Simulation summary

compound	space group	case	theory	result
NbSi2	P3112	neutral nitrogen at an interstitial site (N_i), cell size N_atoms = 27	DFT-r2SCAN	maximum change in position of a host atom 0.321 Å
Mg3CdO4	Cmmm	-	DFT (LDA)	calculated widest band gap in the vicinity of the Fermi level 2.338 eV; calculated electronic gap between occupied and empty levels 2.338 eV
HfScNi2Al10	I4/mmm	-	DFT (LDA)	density of states within about 0.4 eV of the Fermi energy 0.358 states/eV per atom
In7GaTe2Se6	P3m1	neutral In vacancy (site 6 of 7), 48-atom cell, from the pure elements	r²SCAN+D3(BJ)	ΔEf 2.8 eV